Task: estimate the DFT (r2SCAN) result for Zn2Pd3Ba (space group P6/mmm).
Answer: unscreened plasma energy of the conduction electrons 4.96 eV, unscreened plasma energy (minimum over polarisation directions) 3.54 eV, lowest plasmon frequency 7.86 eV, quasi-static Q_LSPR (−ε_1/ε_2) at 633 nm 0.04, solar absorptance of an opaque sample 42 % and daylight transmittance of a 10 nm film 29 %

Q: What does DFT (r2SCAN) give for AlGaRh2 (space group Pmma)?
A: The color coordinate L* is 71, the CIE a* is 1, the b* is -2 and the chroma (C*_ab) is 2.